{"formula": "am-InGaZnO₄", "case": "O atom (neighbours Ga at 1.83 Å (which has 4 O), Zn at 1.95 Å (4 O), In at 2.06 Å (5 O); 2.53 Å from the defect) at an O vacancy (charge 0; the missing O was bonded to 1 In and 2 Zn; nearest metals Zn at 1.9 Å, In at 1.9 Å, Zn at 2.3 Å, Ga at 2.8 Å and Ga at 3.0 Å), 1 eV broadening, energies calibrated against the measured ZnO peak", "xc": "r²SCAN with half a core hole", "remark": "such values missed their lab check; a learned potential made the glass", "O K-edge onset energy (σ = 0.25 Mb) [eV]": 531.37, "absorption-weighted mean photon energy ⟨E⟩ at the O K edge from 528 to 548 eV [eV]": 538.59, "O K-edge XAS peak position (1st of 3 peaks) [eV]": 533.4, "O K-edge photoabsorption peak location (no. 2 of 3) [eV]": 538.7, "position of the 3rd of 3 oxygen K-edge X-ray absorption peaks [eV]": 543.7}